First-principles data

DD-r2SCAN + one-dimensional multiphonon theory with HSE06 coupling predicts that Ge-site Al in alpha-quartz GeO<sub>2</sub> (overall spin moment 2 μB when the defect charge is +1, 1 μB when it is 0, metastable arrangement when it is 0) (remark: the carrier changes its orbital on the way; from an extrapolated curve; near or past the s-wave limit, so it only shows fast capture; such values missed their lab check badly, and real capture can be far faster) has a hole-capture cross section of the 0 charge state at 300 K, direct multiphonon process of 6.3e-15 cm².